Calculations on silver copper aluminum sulfide (AgCuAl2S4) (I-4, tetragonal) with r2SCAN yield a density of 3.718 g/cm³, a mean distance to the nearest neighbour of 2.303 Å, a lattice constant a of 5.487 Å, a lattice constant c of 10.49 Å and a mean distance from the Al site to its 4 nearest neighbours of 2.265 Å. With r2SCAN, we obtain for Ag3AuTeSe (R3, rhombohedral) a density of 8.371 g/cm³, a mean distance to the nearest neighbour of 2.635 Å, a mean distance from Se to its 7 nearest neighbours of 2.845 Å and a mean distance from Te to its 7 nearest neighbours of 2.872 Å. With r2SCAN, we obtain for InAl3N3Sb (Pm, monoclinic) a density of 4.627 g/cm³, a mean distance to the nearest neighbour of 1.991 Å, a lattice constant a of 5.259 Å, a lattice constant b of 3.288 Å, a lattice constant c of 7.465 Å and a β of the conventional cell of 91.29 °. With r2SCAN, we obtain for Ba2MgTe2Cl2 (I4/mmm, tetragonal) a density of 4.076 g/cm³, a mean distance to the nearest neighbour of 2.873 Å, a lattice constant a of 5.692 Å, a lattice constant c of 15.72 Å and a mean distance from the Te site to its 2 nearest neighbours of 2.846 Å. With r2SCAN, we obtain for CaScNi2Al4 (Amm2) a density of 3.802 g/cm³, a mean distance to the nearest neighbour of 2.502 Å, a lattice constant a of 6.878 Å, a lattice constant b of 4.009 Å, a lattice constant c of 9.834 Å and a mean distance from the Ca site to its 13 nearest neighbours of 3.090 Å. Calculations on hafnium titanium niobium selenide (HfTiNbSe6) (R3, rhombohedral) with r²SCAN+D3(BJ) yield a density of 6.393 g/cm³, a mean distance to the nearest neighbour of 2.583 Å, a lattice constant a of 6.220 Å, a lattice constant c of 18.45 Å, a mean distance from Hf to its 6 nearest neighbours of 2.641 Å and a mean distance from Ti to its 6 nearest neighbours of 2.572 Å. With HSE06, we obtain for silver copper titanium telluride (Ag2Cu2TiTe4) (I-42m, tetragonal) a density of 6.132 g/cm³, a mean distance to the nearest neighbour of 2.643 Å, a lattice constant a of 6.116 Å, a lattice constant c of 13.05 Å and a mean distance from the Te site to its 5 nearest neighbours of 2.698 Å. Calculations on In2AlGaS4 (P1) with PBEsol yield a density of 4.088 g/cm³, a mean distance to the nearest neighbour of 2.392 Å, a lattice constant a of 6.046 Å, a lattice constant b of 6.389 Å, a lattice constant c of 6.389 Å and a mean distance from the S site to its 2 nearest neighbours of 2.268 Å.